DFT results

compound  system  theory  remark  result
chlorine interstitial in a-InGaZnO₄  charge -1, as a chloride ion, with Cl bonded to In at 2.57 Å, In at 2.81 Å, In at 2.93 Å  r2SCAN  a learned potential made the glass  harmonic frequency of the defect's highest localized mode with the host clamped 235 cm-1; Bader effective charge of that Cl -0.65 e
N on O's site in amorphous In-Ga-Zn oxide (In:Ga:Zn = 5:1:6)  charge -1, as a nitride ion, with N bonded to Zn at 1.99 Å, In at 2.06 Å, Zn at 2.12 Å, In at 2.13 Å, Zn at 2.50 Å  r2SCAN  a learned potential made the glass  harmonic frequency of the defect's highest localized mode with the host clamped 651 cm-1; Bader effective charge of that N -1.53 e
interstitial O in amorphous In-Zn oxide (In:Zn = 2:1)  charge -2, as an oxide ion, with O bonded to Zn at 1.98 Å, Zn at 2.01 Å, In at 2.11 Å, In at 2.63 Å  r2SCAN  a learned potential made the glass  harmonic frequency of the defect's highest localized mode with the host clamped 511 cm-1; Bader effective charge of that O -1.26 e
interstitial O in a non-crystalline In-Ga-Zn mixed oxide (In:Ga:Zn = 4:1:1 by moles of metal)  charge -2, as an oxide ion, with O bonded to In at 2.03 Å, In at 2.03 Å, In at 2.26 Å  r2SCAN  a learned potential made the glass  harmonic frequency of the defect's highest localized mode with the host clamped 681 cm-1; Bader effective charge of that O -1.26 e
N on O's site in amorphous In-Ga oxide (In:Ga = 3:1)  charge -1, as a nitride ion, with N bonded to Ga at 1.96 Å, Ga at 1.96 Å, In at 2.15 Å, In at 2.22 Å  r2SCAN  a learned potential made the glass  harmonic frequency of the defect's highest localized mode with the host clamped 618 cm-1; Bader effective charge of that N -1.56 e
O-site F in amorphous Ga-Zn mixed oxide ([Ga]:[Zn] = 5:1)  charge +1, as a fluoride ion, with F bonded to Ga at 1.91 Å, Ga at 1.92 Å  r2SCAN  a learned potential made the glass; a lower form of another sort isn't counted  harmonic frequency of the defect's highest localized mode with the host clamped 533 cm-1; Bader effective charge of that F -0.80 e
O-site F in amorphous Ga-Zn mixed oxide ([Ga]:[Zn] = 2:1)  charge -1, as a fluoride ion, with two electrons trapped near it, with F bonded to Ga at 1.86 Å, Zn at 2.25 Å  r2SCAN  a learned potential made the glass  harmonic frequency of the defect's highest localized mode with the host clamped 471 cm-1; Bader effective charge of that F -0.80 e
one added water molecule (whole or as two hydroxyls) in amorphous In-Ga-Zn oxide (In:Ga:Zn = 1:1:4)  charge 0, as two hydroxyls, with O bonded to Zn at 2.06 Å, Zn at 2.07 Å, Zn at 2.14 Å, and O bonded to Ga at 2.02 Å, Zn at 2.03 Å, Zn at 2.24 Å  r2SCAN  a learned potential made the glass  harmonic frequency of the defect's highest localized mode with the host clamped 3519 cm-1; average Bader charge of those O atoms -1.29 e
N on O's site in amorphous In2O3  charge -1, as a nitride ion, with N bonded to In at 2.09 Å, In at 2.14 Å, In at 2.15 Å, In at 2.16 Å  r2SCAN  a learned potential made the glass  harmonic frequency of the defect's highest localized mode with the host clamped 607 cm-1; Bader effective charge of that N -1.49 e
interstitial F in non-crystalline In-Ga oxide of metal ratio In:Ga = 1:2  charge -1, as a fluoride ion, with F bonded to Ga at 1.87 Å  r2SCAN  a learned potential made the glass  harmonic frequency of the defect's highest localized mode with the host clamped 456 cm-1; Bader effective charge of that F -0.80 e
interstitial O in amorphous In-Ga oxide (In:Ga = 2:1)  charge -2, as an oxide ion, with O bonded to Ga at 1.88 Å, In at 2.05 Å, In at 2.10 Å  r2SCAN  a learned potential made the glass  harmonic frequency of the defect's highest localized mode with the host clamped 669 cm-1; Bader effective charge of that O -1.32 e
F on O's site in amorphous In-Ga-Zn oxide (In:Ga:Zn = 2:1:3)  charge +1, as a fluoride ion, with F bonded to Zn at 2.04 Å, Zn at 2.12 Å, In at 2.18 Å  r2SCAN  a learned potential made the glass  harmonic frequency of the defect's highest localized mode with the host clamped 370 cm-1; Bader effective charge of that F -0.80 e